Formula & Symmetry & Method & Absorption cross section per particle volume (C_abs/V) for a small sphere immersed in water, 400 to 700 nm [μm²/μm³] & Absorption cross section per particle volume (C_abs/V) for a small sphere immersed in water, 700 to 1350 nm [μm²/μm³] \\
\hline
BaMg₂Al₂ & I4/mmm & r2SCAN & 18 & 6.7 \\
LaPdAuAl₂ & P4/nmm & r2SCAN & 29 & 5.5 \\
Ba2Zn3Al & Fmmm & r2SCAN & 32 & 6.1 \\
NbSn & P2₁3 & r2SCAN & 12 & 5.1 \\
ScHf3N & Pmn21 & r2SCAN & 17 & 5.7 \\
AuSnIrS₃ & Cmcm & r2SCAN & 10 & 3.7 \\
CuAu5Ga4 & C2/m & r2SCAN & 14 & 2.6 \\
YNi₂Zn₄ & P4₂/mnm & r2SCAN & 16 & 4.6 \\
YPTe & Pnma & r2SCAN & 6.4 & 2.0 \\
Ti₃C₂S & P6₃/mmc & r2SCAN & 15 & 6.1 \\
Mg14ZnAlO16 & Pmmm & r2SCAN & 6.8 & 11 \\
SrAg₂InGa & Imm2 & r2SCAN & 22 & 5.5 \\